We ran r2SCAN+rVV10 on the Co monomer on a monolayer of Zn strained pseudomorphically to Cu(100) (remark: not checked against measurements; the search for paths was incomplete; the adatom is metastable, as it's lower once it enters or rearranges the surface; a lower route may have been missed; the adatom is partly embedded, or the surface buckles under it; the added element's arrangement is assumed) and found that its exchange-mechanism migration barrier of the adatom at the surface is 0.576 eV.

When a single Co adatom on Al(111) with Ru in a quarter of its top layer is calculated with r2SCAN+rVV10 (remark: not checked against measurements; a lower site may have been missed; the adatom is metastable, as it's lower once it enters or rearranges the surface; functionals disagree on its spin; the added element's arrangement is assumed), the exchange-mechanism migration barrier of the adatom at the surface is 0.084 eV.